cubic NaPbIrH6 (F-43m, #216) by GGA-PBEsol (remark: without LO-TO splitting) => highest phonon wavenumber at q = 0 (without LO–TO splitting) 1987 cm⁻¹
Sr2Cu2HfSe5 (C2/m) by GGA-PBEsol (remark: without LO-TO splitting) => highest phonon wavenumber at q = 0 (without LO–TO splitting) 215 cm⁻¹